When a substitutional vanadium dopant in diamond-cubic Ge (lowest formation energy configuration for each q) is calculated with DD-r²SCAN, the isotropic elastic dipole in charge state -1 with the Fermi level at the VBM (positive for lattice expansion) is 2.3 eV.

We ran DD-r²SCAN on the point defect Nb_Ga in zinc blende GaAs (No. 216) (lowest formation energy configuration for each q) and found that its elastic dipole P at charge 0, with P_ij = P δ_ij (positive for expansion of the host) is 4.1 eV.

We ran DD-r²SCAN on the point defect Mn_In in zinc blende InP (No. 216) (lowest formation energy configuration for each q) and found that its isotropic elastic dipole in charge state -1 with the Fermi level at the VBM (positive for lattice expansion) is -2.9 eV.

When the point defect Rh_Nb in bcc Nb is calculated with DFT (r2SCAN) (remark: the same calculation in PBEsol missed its lab check), the diagonal component of the isotropic elastic dipole tensor, P_11 = P_22 = P_33 (positive for lattice expansion) is -6.1 eV.